Relaxed structures from a DFT study of gaseous Ge(OH)(iPr-amd); name: (N,N'-diisopropylacetamidinato)(hydroxo)germanium

They can include metastable forms and fragments. An ion may have rearranged or come apart. Learned potentials proposed many of the starting structures.

The neutral form of Ge(OH)(iPr-amd) (8 C, 1 Ge, 18 H, 2 N and 1 O atoms, singlet), relaxed in ωB97X-D3(BJ):
30
pbc="F F F"
Ge 0.357 -0.55 1.902
O 1.35 0.838 2.506
H 1.53 1.488 1.817
C 1.3 -2.732 -1.169
C 1.905 -1.36 -0.855
C 3.221 -1.489 -0.091
N 1.001 -0.545 -0.061
C -0.101 0.058 -0.489
C -0.526 0.201 -1.924
N -0.803 0.48 0.55
C -2.036 1.246 0.512
C -2.884 0.87 1.725
C -1.734 2.748 0.487
H 0.361 -2.634 -1.736
H 1.996 -3.347 -1.762
H 1.076 -3.267 -0.232
H 2.112 -0.839 -1.809
H 3.647 -0.498 0.123
H 3.054 -1.998 0.872
H 3.956 -2.075 -0.665
H -1.344 -0.504 -2.141
H -0.898 1.217 -2.118
H 0.304 -0.009 -2.61
H -2.604 0.984 -0.4
H -2.341 1.106 2.655
H -3.833 1.43 1.732
H -3.111 -0.207 1.728
H -2.663 3.341 0.458
H -1.167 3.03 1.388
H -1.128 3.017 -0.393

The cation of Ge(OH)(iPr-amd) (8 C, 1 Ge, 18 H, 2 N and 1 O atoms, charge +1, doublet), relaxed in ωB97X-D3(BJ):
30
pbc="F F F"
Ge 0.713 0.313 1.536
O 0.737 2.025 1.896
H 1.328 2.327 2.6
C -2.907 1.304 0.387
C -2.354 -0.025 0.897
C -2.566 -0.211 2.396
N -0.912 -0.115 0.636
C -0.258 -0.312 -0.509
C -0.866 -0.686 -1.817
N 1.043 -0.087 -0.306
C 2.184 -0.34 -1.19
C 3.298 0.629 -0.81
C 2.623 -1.801 -1.111
H -2.75 1.419 -0.696
H -3.989 1.365 0.58
H -2.416 2.147 0.899
H -2.835 -0.862 0.365
H -2.162 -1.175 2.74
H -2.081 0.605 2.958
H -3.638 -0.185 2.636
H -0.815 0.18 -2.495
H -0.299 -1.508 -2.275
H -1.915 -0.984 -1.699
H 1.847 -0.108 -2.215
H 3.641 0.435 0.222
H 4.165 0.498 -1.473
H 2.961 1.674 -0.88
H 3.461 -1.986 -1.8
H 2.96 -2.048 -0.092
H 1.805 -2.487 -1.379

The anion of Ge(OH)(iPr-amd) (8 C, 1 Ge, 18 H, 2 N and 1 O atoms, charge -1, doublet), relaxed in ωB97X-D3(BJ):
30
pbc="F F F"
Ge -2.231 -2.492 -0.156
O -2.828 -1.627 1.407
H -2.059 -1.307 1.893
C 0.871 -3.12 -1.094
C 0.705 -1.865 -0.233
C 1.006 -2.148 1.242
N -0.63 -1.289 -0.409
C -0.712 0.067 -0.304
C -2.075 0.661 -0.624
N 0.316 0.788 0.033
C 0.218 2.234 0.069
C 1.08 2.752 1.225
C 0.686 2.839 -1.262
H 0.66 -2.892 -2.151
H 1.903 -3.505 -1.017
H 0.177 -3.914 -0.773
H 1.43 -1.11 -0.577
H 0.915 -1.217 1.822
H 0.292 -2.891 1.637
H 2.03 -2.541 1.376
H -2.732 -0.103 -1.063
H -2.567 1.03 0.288
H -1.975 1.499 -1.332
H -0.817 2.586 0.255
H 2.126 2.433 1.084
H 1.052 3.854 1.293
H 0.728 2.331 2.18
H 0.659 3.943 -1.244
H 1.719 2.514 -1.471
H 0.053 2.49 -2.094

The neutral form of Ge(iPr-amd) (8 C, 1 Ge, 17 H and 2 N atoms, doublet), relaxed in ωB97X-D3(BJ):
28
pbc="F F F"
Ge -1.953 0.332 0.726
C 1.461 1.922 2.113
C 0.899 0.504 2.249
C 0.129 0.329 3.555
N 0.009 0.181 1.149
C 0.347 -0.096 -0.107
C 1.733 -0.331 -0.632
N -0.765 -0.109 -0.836
C -0.893 -0.551 -2.211
C -1.047 -2.074 -2.291
C -2.085 0.164 -2.844
H 2.026 2.037 1.174
H 0.636 2.652 2.103
H 2.135 2.165 2.951
H 1.743 -0.213 2.25
H -0.254 -0.699 3.648
H -0.732 1.018 3.582
H 0.768 0.548 4.424
H 2.037 0.503 -1.285
H 1.772 -1.254 -1.229
H 2.46 -0.412 0.186
H 0.02 -0.259 -2.765
H -1.133 -2.411 -3.336
H -1.951 -2.387 -1.745
H -0.185 -2.586 -1.834
H -2.217 -0.14 -3.894
H -1.952 1.255 -2.804
H -3.009 -0.087 -2.297

The cation of Ge(iPr-amd) (8 C, 1 Ge, 17 H and 2 N atoms, charge +1, singlet), relaxed in ωB97X-D3(BJ):
28
pbc="F F F"
Ge -1.853 0.244 0.7
C 1.55 1.9 2.15
C 0.897 0.526 2.281
C 0.047 0.405 3.541
N 0.031 0.246 1.129
C 0.374 -0.084 -0.122
C 1.751 -0.298 -0.642
N -0.753 -0.168 -0.837
C -0.918 -0.581 -2.236
C -1.015 -2.103 -2.342
C -2.152 0.119 -2.797
H 2.157 1.978 1.235
H 0.784 2.691 2.124
H 2.211 2.093 3.008
H 1.678 -0.253 2.308
H -0.406 -0.595 3.626
H -0.757 1.161 3.544
H 0.66 0.576 4.437
H 2.034 0.571 -1.257
H 1.783 -1.187 -1.287
H 2.478 -0.404 0.173
H -0.03 -0.23 -2.788
H -1.11 -2.409 -3.394
H -1.902 -2.471 -1.8
H -0.126 -2.599 -1.923
H -2.299 -0.148 -3.853
H -2.057 1.213 -2.729
H -3.058 -0.193 -2.249

The anion of Ge(iPr-amd) (8 C, 1 Ge, 17 H and 2 N atoms, charge -1, triplet), relaxed in ωB97X-D3(BJ):
28
pbc="F F F"
Ge 0.515 -0.956 -3.388
C 1.067 -0.641 2.74
C -0.199 -0.914 1.915
C -1.447 -0.481 2.692
N -0.158 -0.185 0.664
C 0.307 -0.749 -0.414
C 0.767 -2.197 -0.454
N 0.418 -0.068 -1.586
C 0.049 1.35 -1.53
C 0.869 2.176 -2.523
C -1.456 1.541 -1.744
H 1.967 -0.974 2.199
H 1.165 0.444 2.913
H 1.039 -1.153 3.719
H -0.276 -2.012 1.77
H -2.354 -0.697 2.105
H -1.417 0.607 2.87
H -1.523 -0.999 3.665
H 1.434 -2.42 0.394
H 1.298 -2.408 -1.392
H -0.095 -2.881 -0.399
H 0.285 1.701 -0.512
H 0.644 3.25 -2.397
H 0.648 1.888 -3.563
H 1.947 2.021 -2.357
H -1.739 2.606 -1.657
H -2.012 0.969 -0.986
H -1.745 1.179 -2.744
